Calculated properties

CaRhNiSi2 (I-4m2, No. 119), ε = +2.4% along [110], all other strain components zero | HSE06 | DOS within ~0.2 eV of EF 0.461 states/eV per atom | E_strained − E_unstrained 4.580 meV atom⁻¹ | tension-positive uniaxial stress 3.335 GPa
V10CrMo (C2/m, No. 12) | MACE-MPA-0 (machine-learned potential) | bulk modulus B0 203 GPa
fluorite-type BaBr2 | revPBE0 (remark: without LO-TO splitting) | highest optical phonon frequency at Γ 97 cm-1
MgScPtAu (F-43m, No. 216), in the unit cell of MgScPtCu | M06-SX | DOS within ~0.2 eV of EF 0.342 states/eV per atom | Fermi velocity averaged over the Fermi surface 10.64 10⁵ m/s